Within r2SCAN+rVV10, a Ti atom (in Cl3Ti; bonded to 3 Cl, and to O and F of the surface) of reacted TiCl4 (split into Cl3Ti (on F, O and Zn) and Cl (on Zn)) on fluorinated wurtzite ZnO(101̄0) (F coverage 11.9 nm⁻²) (adsorbed at a surface density of 0.75 × 10¹⁴ per cm²) (remark: the surface is metastable, as it has a lower form; other products may be lower) is found to have a Ti-Cl bond length (min) of 2.18 Å, a maximum bond distance r_max(Ti–Cl) of 2.61 Å, an adsorbate–substrate bond distance d(Ti–O) of 1.80 Å, an adsorbate–substrate bond distance d(Ti–F) of 1.86 Å and a vertical position with respect to the top non-H surface atom prior to adsorption of 0.2 Å.